First-principles data

unsupported 4-cation-layer (001) slab cleaved from ferroelectric o-HfO2 (Pca21), polar axis c, with 1 × (OH⁻ added on the positive face and H⁺ added on the negative face) per 26 Å² cell by r2SCAN+rVV10 (remark: not checked against measurements; sensitive to the arrangement of H; the k-mesh can miss a band edge) -> ionization potential (IP) on the positive-polarization side 6.36 eV, ionization energy of the negative polar surface 6.38 eV, χ (P⁺ surface) 2.48 eV, electron affinity (negative polarization face) 2.50 eV, calculated bandgap (counting any surface states) 3.88 eV
a-InGaZnO4 (low density, 5.53 g/cc), O atom (bonded to 1 In, 1 Ga and 1 Zn; 3.41 Å from the defect) at an O vacancy (charge 0; the missing O was bonded to 1 In, 1 Ga and 2 Zn; nearest metals In at 1.9 Å, Zn at 2.0 Å, Zn at 2.2 Å, Ga at 2.3 Å and Zn at 3.6 Å) by LAK on r2SCAN geometries (remark: such values missed their lab check; a learned potential made the glass) -> C_Q(¹⁷O) 5.06 MHz
gas-phase dissociative ionization e⁻ + Ru(CO)2(PMe3) → Ru(CO)2 + PMe3⁺ + 2 e⁻ by ωB97M-V//ωB97X-D3(BJ) (remark: not checked against measurements) -> thermodynamic energy threshold E_thr at 0 K 9.62 eV
hydroxylated (101) surface of α-cristobalite SiO2 with 4.9 single silanol groups nm⁻², etch step (*O)3Si(OH) + HI(g) → (*O)3SiI + H2O(g) (HI replacing OH), 1.63 nm² cell by rev-vdW-DF2//r2SCAN+rVV10 (remark: r2SCAN+rVV10 missed its lab check on barriers) -> forward activation barrier starting from the adsorbed reactant 0.96 eV, TS energy relative to separated reactants 0.69 eV, reverse reaction barrier with the products still adsorbed 0.76 eV